Simulation summary

Q: What does r2SCAN+rVV10 give for Cs6PbSe4 (P63mc)?
A: The V/N is 42.8 Å³ per atom.

Q: What does HSE06 hybrid DFT give for Ba2ZnTeO6 (Fm-3m) (temperature: 300)?
A: The κL,c (300 K, BTE, HSE06) is 3.76 W/(m·K).

Task: estimate the r2SCAN+rVV10 result for the (010) surface of CaBi2 (Cmcm).
Answer: work function φ 3.56 eV

Q: What does r2SCAN meta-GGA give for Lu2ZrO5 (P-1) (window: 120 400)?
A: The dS/dΩ of the strongest Raman line within 120–400 cm⁻¹ is 19.0 10⁻⁹ per cm and steradian, the Raman efficiency summed over all non-longitudinal modes between 120 and 400 cm⁻¹ is 175.2 10⁻⁹ per cm and steradian, the Raman area ratio A_peak/A_total (strongest peak within 120–400 cm⁻¹ over full spectrum) is 5 % and the ω_max(Γ) without LO-TO splitting is 814 cm^-1.

Task: estimate the r2SCAN meta-GGA result for the (110) surface of HfHg6 (P4/mmm).
Answer: surface energy per unit area 0.58 J m⁻²

Task: estimate the perturbation theory (r2SCAN) result for AgZnGaTe3 (Cm).
Answer: high-frequency dielectric constant ε∞ used in the AMSET calculation 9.6

Task: estimate the DFT (PBEsol) result for Ni (nickel).
Answer: crystallographic density Dx 9.39 g/cm³, energy relative to competing phases 0 meV atom⁻¹ and density of states at the Fermi level 1.67 per eV per atom
In the lab, it shows a density of 8.9 g/cm³ (fcc, 298 K).

Task: estimate the r2SCAN meta-GGA result for KCu4S3 (P4/mmm).
Answer: crystallographic density Dx 4.68 g/cm³, energy relative to competing phases 3 meV atom⁻¹, E_coh per atom 3.68 eV/atom and density of states at the Fermi level 0.42 per eV per atom
Experimentally, it has a density of 4.565 g/cm³ (tetragonal, X-ray density).